DFT results

Compound & Case & Method & Remark & Fermi contact hyperfine parameter a of ¹¹⁵In [MHz] & Anisotropic ¹¹⁵In hyperfine interaction constant b (A∥ = a + 2b) [MHz] \\
\hline
cubic In₂O₃ & Mo substituting for In neighboring Si substituting for In, charge +2, spin 1, on the In site with 6 O at a mean 2.19 Å and the In site with 6 O at a mean 2.19 Å, about C1 symmetry, nucleus: In with 6 O at 2.12 to 2.33 Å, 3.4 Å from the atom with the most spin & HSE06 & rough, as it's sensitive to the k-mesh; the isotropic part lacks core polarization & 55.5 & 1.02 \\